First-principles data

formula; space group; functional; remark; net spin moment [μ_B/atom]
LiO6W2; Immm, no. 71; DFT (r2SCAN); -; 0.0
Li2PRb; Pmmn, no. 59; DFT (r2SCAN); -; 0.0
NSc2; R-3m, no. 166; DFT (r2SCAN); -; 0.0
BCTcV; Cmcm, no. 63; DFT (r2SCAN); -; 0.0
K2P2Pt; Cmcm, no. 63; DFT (r2SCAN); -; 0.0
AuNa3Te2; Ibam, no. 72; r²SCAN+rVV10; -; 0.0
GaMoRu2; Fm-3m, no. 225; DFT (r2SCAN); -; 0.0
As2BK3; R-3c, no. 167; r²SCAN+rVV10; -; 0.0
ordered Na0.5Li0.5H; R-3m, no. 166; DFT (r2SCAN); -; 0.0
CdI2-type Cl2Mg; -; r²SCAN+rVV10; -; 0.0
RbLaCd3Se5; P3m1; r²SCAN+rVV10; -; 0.0
HMoO5TlZn; Pnma, no. 62; r²SCAN+rVV10; -; 0.0
β-Li3PS4; -; DFT (r2SCAN); -; 0.0
ordered Ba0.75Sr0.25O; P63/mmc, no. 194; DFT (r2SCAN); -; 0.0
N2Sr2Y; P-3m1, no. 164; DFT (PBEsol); -; 0.0
B2GaO6Tl; R-3, no. 148; DFT (r2SCAN); -; 0.0
O6PbTh2Y2; I4/mmm, no. 139; DFT (r2SCAN); -; 0.0
BeLiP; F-43m, no. 216; hybrid DFT (HSE06); -; 0.0
IPd2Te2; P-3m1, no. 164; r²SCAN+rVV10; -; 0.0
ferroelectric H2KO4P; -; r²SCAN+rVV10; -; 0.0
LiH2AsO4; Ama2; r²SCAN+rVV10; -; 0.0
RhSbS; P213; DFT (r2SCAN); -; 0.0
CsGa2Ge3SnTe2; Amm2, no. 38; DFT (PBEsol); -; 0.0
BiCaI2; R-3m, no. 166; rev-vdW-DF2; -; 0.0
TiO2-II; Pbcn; DFT (r2SCAN); -; 0.0
Hg4Pd5Sb; P4/mmm, no. 123; DFT (PBEsol); -; 0.0
Cs2TiO2F2; Imm2; r²SCAN+rVV10; -; 0.0
As2Ir2K; I4/mmm, no. 139; r²SCAN+rVV10; -; 0.0
HoPdPb; P-62m; DFT (r2SCAN); 4f moments left out; 0.0
Na16O7Pd; Fm-3m, no. 225; DFT (r2SCAN); -; 0.0
cubic perovskite BaNbO3; Pm-3m; r²SCANh; -; 0.0
Bi6K2Mg; P-3m1, no. 164; DFT (r2SCAN); -; 0.0